| formula | space group | system | functional | remark | result | measured |
|---|---|---|---|---|---|---|
| potassium tetrabromozincate (K2ZnBr4) | P21/m | neutral zinc vacancy (V_Zn), 28-atom cell | PBE0 | doubtful | theoretical widest gap near the Fermi level 2.986 eV | - |
| ordered Cd0.75Hg0.25Te | P-4m2 | selenium substitutional on tellurium (Se_Te) (next to 2 Cd and 2 Hg), 6.25% Se | hybrid DFT (HSE06) | doubtful: differences from other cells or methods may come from unequal k-meshes, smearings or other settings | theoretical widest gap near the Fermi level 1.023 eV; theoretical gap between filled and empty levels 1.023 eV | Cd0.75Hg0.25Te (alloy, F-43m): optical gap = 1.15 eV (film, electrodeposited as x = 0.72, annealed at 300 C with Hg loss, optical absorption) |
| Ga5Al3AsSb7 | Pmm2 | neutral Ga vacancy (site 2 of 3), 32-atom cell | hybrid DFT (HSE06) | - | theoretical widest gap near the Fermi level 0.582 eV; theoretical gap between filled and empty levels 0.000 eV | - |
| NbOI3 | C2 | V substituting for Nb, 1 in 6 | r²SCAN+rVV10 | - | theoretical widest gap near the Fermi level 0.570 eV; theoretical gap between filled and empty levels 0.570 eV | - |
| copper(I) nitrate (CuNO3) | R-3c | silicon substitutional on nitrogen (Si_N), 1 in 8 | hybrid DFT (HSE06) | - | theoretical widest gap near the Fermi level 0.532 eV; theoretical gap between filled and empty levels 0.000 eV; net spin moment of the cell 1 μB; largest spin moment on one atom 0.192 μB | - |
| Ga2In5P6As | Cm | cadmium substitutional on indium (Cd_In) (site 1 of 5), 20% Cd | hybrid DFT (HSE06) | - | theoretical widest gap near the Fermi level 1.285 eV; theoretical gap between filled and empty levels 0.000 eV | - |
| Fr2TaOCl5 | I4mm | Br substituting for Cl (site 2 of 2), 1 in 20 | HISS | - | theoretical widest gap near the Fermi level 4.683 eV; theoretical gap between filled and empty levels 4.683 eV | - |
| tausonite (strontium titanate) | - | cerium substitutional on titanium (Ce_Ti), 1 in 8 | hybrid DFT (HSE06) | - | theoretical widest gap near the Fermi level 3.390 eV; theoretical gap between filled and empty levels 3.390 eV | undoped SrTiO3 (Pm-3m): band gap = 3.2 eV (298 K) |
| Na3VF6 | P21/c | Hg substituting for Na (7-fold site), 16.7% Hg | r²SCAN+D3(BJ) | - | theoretical widest gap near the Fermi level 2.758 eV; theoretical gap between filled and empty levels 0.000 eV | - |
| NbSe2IBr | P-1 | Te substituting for I, 1 in 6 | r²SCAN+D3(BJ)-ATM | - | theoretical widest gap near the Fermi level 0.551 eV; theoretical gap between filled and empty levels 0.414 eV | - |
| AlRbS2 | Ama2 | tellurium substitutional on sulfur (Te_S) (5-fold site), 1 in 16 | PBEsol+D3(BJ) | - | theoretical widest gap near the Fermi level 2.852 eV; theoretical gap between filled and empty levels 2.852 eV | - |
| GaIn2ScN4 | R3m | phosphorus substitutional on nitrogen (P_N) (next to 3 Ga and 3 In), 6.25% P | WC | - | theoretical widest gap near the Fermi level 0.319 eV; theoretical gap between filled and empty levels 0.319 eV | - |